Simulation summary

Task: estimate the DFT-r2SCAN result for Sc$_4$Ir$_2$PdZn (R$\bar{3}$m).
Answer: spectral extent of optical hyperbolicity 0.00 eV and mean imaginary dielectric constant ε₂ due to interband transitions at wavelengths of 800 to 2500 nm 36

Task: estimate the DFT-r2SCAN result for NiPt$_3$Sn (Pnma).
Answer: nearest-neighbour Ni–Pt distance 2.60 Å and nearest-neighbour Pt–Sn distance 2.67 Å

Q: What does DFT-r2SCAN give for Mn$_2$VSi (Fm$\bar{3}$m)?
A: The formation energy from the elements is -0.40 eV/atom.

Q: What does DFT-r2SCAN give for Zr6Sb2P (P-62m)?
A: The mean atomic volume is 21.3 A^3/atom.